First-principles data

ordered TiCl1.5I1.5 [Pm] was studied in vdW-DF-cx, where its formation enthalpy equals -1.62 eV atom⁻¹.
Cd2AsH [R3m] (at a pressure of 2 GPa) was studied in AM05, where its DOS within ~0.2 eV of E_F equals 0.175 states/eV per atom and its mean Fermi velocity ⟨v_F⟩ equals 4.117 10⁵ m/s.
tantalum(IV) sulfide [C2/m] was studied in DFT-r2SCAN, where its DOS within ~0.4 eV of E_F equals 0.429 states/eV per atom.
Within DFT-PBEsol, GeSi2N4 [Pm] (+3% equibiaxial strain in (001), other strain components zero) is found to have a calculated band gap E_g of 3.00 eV.